[RPBE//r²SCAN+rVV10] hydroxylated α-cristobalite SiO2(101) (single silanols, 4.9 OH/nm²), reaction O-Si(OEt)3* + OH → O-Si(OEt)2(OCHMe)* + H2O (hydrogen abstraction by a radical; following O-H* + Si(OEt)4 → O-Si(OEt)3* + EtOH; the grafted Si is bonded to one O of the surface), 1.63 nm² supercell (remark: not checked against measurements; no saddle was found): effective barrier with desorption included (largest climb from any state to a later one along the reaction path) = 0.32 eV
[rev-vdW-DF2//r²SCAN+rVV10] O-covered Ru(0001) (4.0 O atoms per nm² on the terrace), etch step *RuO3 + *O → RuO4(g) (the Ru is an adatom, and takes O from the terrace), 1.01 nm² surface cell (remark: not checked against measurements; a lower path may exist; other bonds change too; the saddle may be that of another motion): overall activation energy with desorption included, taken as the largest climb from any state to a later one = 4.52 eV
[rev-vdW-DF2//r²SCAN+rVV10] hydroxylated monoclinic ZrO2(-111), with 4.5 bridging OH per nm², reaction O-H* + Sn(NMe2)4 → O-Sn(NMe2)3* + HNMe2 (first ligand exchange), 1.33 nm² cell (remark: r2SCAN+rVV10 missed its lab check on barriers; the path ends above the lowest product, and the step's own rise may be far lower): effective barrier with desorption included (largest climb from any state to a later one along the reaction path) = 0.45 eV
[r²SCAN+rVV10 on rescaled rev-vdW-DF2 geometries] migration of the O atom from a deeper site toward the Sc-terminated (010) surface of ScSi, axes c < a < b, 1.7 O atoms/nm², from its most stable site 2.15 to 4.3 Å deep to that up to 2.15 Å deep (remark: not checked against measurements; run without spin, though it may be magnetic): overall electronic energy barrier (w/o ZPVE) = 1.14 eV
[HSE06-D3(BJ)//r²SCAN+rVV10] fluorinated α-Al2O3(0001), with 10.2 F per nm², ligand transfer F* + SnCl4 → Cl* + SnFCl3, which hands Cl to a top Al atom (originally bonded to 2 O and 2 F), 1.37 nm² cell (remark: r2SCAN+rVV10 missed its lab check on barriers; a higher saddle may lie on the way; no saddle was found; the barrier from the intact adsorbed state is unknown; the starting site has a lower form): overall activation energy with desorption included, taken as the largest climb from any state to a later one = 1.13 eV
[RPBE on rescaled rev-vdW-DF2 geometries] inward H diffusion at the FM Ni(111) surface, 14.7 hydrogen adatoms per square nanometer (7 per cell), all left on the surface but the most weakly bound, which moves from its best surface site to its best buried site no deeper than 2.15 Å (remark: not checked against measurements; the saddle leads to a state with another adatom moved): overall electronic energy barrier (w/o ZPVE) = 0.63 eV
[RPBE//r²SCAN+rVV10] β-phase Si3N4 (0001) surface functionalized with NH2 at 6.0 groups/nm² and NH at 6.0 groups/nm², etch step (*N)2(*NH)SiCl + HCl(g) + H2O(g) → (*N)(*NH)SiCl2 + *NH + H2O(g) (HCl breaking the Si-N back bond (to *N), with H2O as the proton's relay), 1.50 nm² surface cell (remark: r2SCAN+rVV10 missed its lab check on barriers; a better way to the gas may need less; a higher saddle may lie on the way; a proton is already shared or passed in the adsorbed state): effective barrier (largest energy rise from an earlier to a later state along the pathway, including desorption) = 3.55 eV
[r²SCAN+rVV10] bare anatase TiO2(101), etch step *OH + *OH → *O + H2O(g) (H2O forming from OH and a neighbouring OH; once the site has reacted with 2 HBr), 1.16 nm² cell (remark: not checked against measurements; a higher saddle may lie on the way; includes a rearrangement after desorption; the initial surface may have a lower form): effective barrier (largest energy rise from an earlier to a later state along the pathway, including desorption) = 1.32 eV
[RPBE on rescaled rev-vdW-DF2 geometries] migration of the F atom from a deeper site toward the Al-terminated (110) surface of Al3Ti, F_sub → F_ads between lowest-energy sites, starting depth ≤ 2.15 Å, weakest-bound of 4 adatoms per cell (5.7 nm⁻²), the rest coadsorbed (remark: not checked against measurements; a lower route may have been missed): overall electronic energy barrier (w/o ZPVE) = 1.15 eV
[RPBE//r²SCAN+rVV10] β-ZrF4(100), ligand transfer F* + SiHCl(CH3)2 → Cl* + SiHF(CH3)2, which hands Cl to a top Zr atom (originally bonded to 6 F), 1.54 nm² cell (remark: r2SCAN+rVV10 missed its lab check on barriers; a more strongly bound state lies off this path): overall activation energy with desorption included, taken as the largest climb from any state to a later one = 1.10 eV
[rev-vdW-DF2] out-diffusion of fluorine at the (111) face of molybdenum, weakest-bound of 3 F adatoms per supercell (5.8 atoms/nm²), from its preferred site 2.15 to 4.3 Å below the surface to its preferred subsurface site in the top 2.15 Å, others still adsorbed (remark: not checked against measurements): overall electronic energy barrier (w/o ZPVE) = 0.32 eV, ZPE(TS) − ZPE(IS) = -0.02 eV, preexponential factor A at 300 °C = 7.7e+12 s⁻¹
[rev-vdW-DF2] O diffusion toward the bulk at the Si-terminated NbSi2(10-12) surface, 9.8 oxygen adatoms per square nanometer (10 per cell), all left on the surface but the most weakly bound, which moves from its best surface site to its best buried site no deeper than 2.15 Å (remark: not checked against measurements; the layer reconstructs the surface, and other reconstructions may be lower; metastable, as a structure with one of the layer's atoms under the surface lies lower; the saddle leads to a state with another adatom moved): overall electronic energy barrier (w/o ZPVE) = 2.29 eV, ZPE(TS) − ZPE(IS) = -0.02 eV, preexponential factor A at 300 °C = 7.1e+12 s⁻¹
[r²SCAN+rVV10 on rescaled rev-vdW-DF2 geometries] inward diffusion of S at the Si-terminated IrSi(011) surface, axes b < a < c, 1.3 S atoms/nm², from its most stable site up to 2.15 Å deep to that 2.15 to 4.3 Å deep (remark: not checked against measurements; metastable, as a structure with a displaced host atom lies over 1 eV lower; a whole plane shifted sideways, so it may depend on the slab's size): overall electronic energy barrier (w/o ZPVE) = 1.49 eV
[r²SCAN+rVV10] hydroxylated c-In2O3(111) (bixbyite) with 3.4 bridging OH per nm², etch step *In + *OH + HCl(g) + H2O(g) → *In-Cl + H2O(g) + H2O(g) (HCl turning OH into H2O, with H2O as the proton's relay), 1.78 nm² surface cell (remark: not checked against measurements; a higher saddle may lie on the way; includes a rearrangement after desorption; no saddle was found; the barrier from the intact adsorbed state is unknown): effective barrier (largest energy rise from an earlier to a later state along the pathway, including desorption) = 1.61 eV
[ωB97M-V//r²SCAN+rVV10] ZnF2(110) slab, ligand transfer F* + SiBr4 → Br* + SiFBr3, which hands Br to a top Zn atom (originally bonded to 5 F), 1.65 nm² surface cell (remark: r2SCAN+rVV10 missed its lab check on barriers; a more strongly bound state lies off this path): overall activation energy with desorption included, taken as the largest climb from any state to a later one = 0.63 eV
[rev-vdW-DF2] outward diffusion of N at the Si/Ti-terminated C54-TiSi2(131) surface, axes a < b < c, the most weakly bound atom of an adsorbed layer of 9.5 N atoms/nm² (7 per cell), with the others left on the surface, from its most stable site up to 2.15 Å deep to that on the surface (remark: not checked against measurements; the layer reconstructs the surface, and other reconstructions may be lower; a lower route may have been missed): overall electronic energy barrier (w/o ZPVE) = 2.03 eV, ZPE(TS) − ZPE(IS) = -0.03 eV, preexponential factor A at 300 °C = 8.2e+12 s⁻¹
[HSE06-D3(BJ)//r²SCAN+rVV10] bare bixbyite Y2O3(111), etch step *OH + *OH → *O + H2O(g) (H2O forming from OH and a neighbouring OH; once the site has reacted with 2 HCl), 1.94 nm² cell (remark: not checked against measurements; a better way to the gas may need less; the initial surface may have a lower form; the saddle may be that of another motion): effective barrier (largest energy rise from an earlier to a later state along the pathway, including desorption) = 3.43 eV
[ωB97M-V//r²SCAN+rVV10] fluorinated (10-10)-oriented wurtzite ZnO, fluorine areal density 11.9×10¹⁴ cm⁻², ligand transfer F* + SiCl(CH3)3 → Cl* + SiF(CH3)3, which hands Cl to a top Zn atom (originally bonded to 4 F and 1 O), 1.34 nm² surface cell (remark: r2SCAN+rVV10 missed its lab check on barriers; a more strongly bound state lies off this path; the surface is metastable, as it has a lower form): overall activation energy with desorption included, taken as the largest climb from any state to a later one = 0.65 eV